{"formula": "tetragonal HgZn4SeS4", "sg": "I-4, No. 82", "xc": "HSE06 hybrid DFT", "theoretical smallest direct gap [eV]": 2.43}
{"formula": "KZr3O2N2", "sg": "P63mc", "xc": "GGA-PBEsol", "average volume per atom [Å3/atom]": 12.8}
{"formula": "rhombohedral BiInTe2", "sg": "R-3m, No. 166", "xc": "r2SCAN+rVV10", "bulk modulus B_0 [GPa]": 37}
{"formula": "orthorhombic W10Re2GeSi", "sg": "Pmma, No. 51", "xc": "r2SCAN meta-GGA", "theoretical bandgap energy [eV]": 0.00}
{"formula": "OsSi2", "sg": "C2/m", "case": "(110) surface", "xc": "r2SCAN meta-GGA", "E_vac − E_F [eV]": 5.00}
{"formula": "triclinic ReSb5O12(SO4)4", "sg": "P1, No. 1", "xc": "r2SCAN+rVV10", "enthalpy of formation [eV per atom]": -1.40}
{"formula": "monoclinic La2Ta2C3", "sg": "C2/m, No. 12", "xc": "r2SCAN meta-GGA", "bulk modulus B_0 [GPa]": 130}
{"formula": "trigonal germanium diiodide", "sg": "P-3m1, No. 164", "xc": "r2SCAN+rVV10", "ρ [g/cm3]": 5.08, "energy above the lowest-energy combination of other phases [meV atom⁻¹]": -41, "E_coh per atom [eV per atom]": 2.63}
{"formula": "trigonal Zr11PdAu3C10", "sg": "P-3, No. 147", "case": "(0001) face, slab: large", "xc": "RPBE", "DFT-RPBE adsorption energy E_ads of H [eV]": 0.01, "RPBE-calculated adsorption energy E_ads for OH [eV]": 1.23, "RPBE adsorption energy difference ΔE_H − ΔE_OH [eV]": -1.22}
{"formula": "HgZn13Ga2Al2S16Cl8", "sg": "P-4", "xc": "r2SCAN+rVV10", "average volume per atom [Å3/atom]": 21.5}
{"formula": "orthorhombic ThAuH", "sg": "Cmcm, No. 63", "case": "(111) face", "xc": "r2SCAN meta-GGA", "E_vac − E_F [eV]": 3.58}
{"formula": "orthorhombic Ag2HgSI2", "sg": "Cmc21, No. 36", "xc": "r2SCAN+rVV10", "enthalpy of formation [eV per atom]": -0.26}
{"formula": "B2 ScCd", "sg": "Pm-3m", "xc": "r2SCAN meta-GGA", "ρ [g/cm3]": 5.99, "energy above the lowest-energy combination of other phases [meV atom⁻¹]": -66, "E_coh per atom [eV per atom]": 2.87, "DOS(E_F) [per eV per atom]": 0.81}
{"formula": "rhombohedral NaSc6Hf7N14", "sg": "R-3, No. 148", "case": "(3-1-24) face", "xc": "r2SCAN meta-GGA", "E_vac − E_F [eV]": 1.97}
{"formula": "rhombohedral Ba2Mg2Sb2Te", "sg": "R-3m, No. 166", "case": "neutral missing Te atom (V(Te)), Te-rich", "xc": "r2SCAN+rVV10", "defect formation energy [eV]": 4.46}
{"formula": "rhombohedral Na3TlY4Se2S6", "sg": "R-3m, No. 166", "xc": "r2SCAN meta-GGA", "magnetic moment per atom [μB/atom]": 0.00}